{"compound": "Pd3AuIn5Sn3", "space_group": "Cm", "method": "r2SCAN meta-GGA", "mean distance from the Pd site to its 8 nearest neighbours [Å]": 2.785}
{"compound": "orthorhombic ZrTi3Ge2", "space_group": "#42", "system": "+2.4% uniaxial strain along [100]", "method": "DFT-LDA", "density of states within about 0.2 eV of the Fermi level [states/eV per atom]": 0.715}
{"compound": "BaTiV2O8", "space_group": "P-3m1", "method": "DFT (PBEsol)", "elastic constant C33 [GPa]": 101.5, "elastic constant C44 [GPa]": 29.83, "Poisson's ratio (Hill average)": 0.308, "longitudinal speed of sound in a polycrystal [km/s]": 5.686, "transverse speed of sound in a polycrystal [km/s]": 2.995, "elastic Debye temperature [K]": 401.2}
{"compound": "CsK2RhO2", "space_group": "I4/mmm", "system": "+3% biaxial strain in the (001) plane", "method": "DFT (PBEsol)", "net moment [μB/atom]": 0.3}
{"compound": "tetragonal FeRhCu2", "space_group": "#123", "method": "PET-OMat-S (machine-learned potential)", "lowest optical phonon at the zone centre (negative if imaginary) [cm⁻¹]": 151.1}
{"compound": "orthorhombic MnAuNiAl", "space_group": "#47", "method": "r2SCAN meta-GGA", "remark": "not the ground state; doubtful: it relaxed to a cell whose proportions differ from the given one's by over 8%", "orbital moment of the most magnetic element [μB]": 0.006, "Poisson's ratio (Hill average)": 0.355, "longitudinal speed of sound in a polycrystal [km/s]": 4.526, "transverse speed of sound in a polycrystal [km/s]": 2.145, "elastic Debye temperature [K]": 297.3}
{"compound": "trigonal InAl5AsSb5", "space_group": "#156", "method": "HSE06 hybrid DFT", "calculated band gap [eV]": 1.2}
{"compound": "trigonal In2AlN2Sb", "space_group": "#164", "method": "PET-OMat-S (machine-learned potential)", "bulk modulus [GPa]": 94}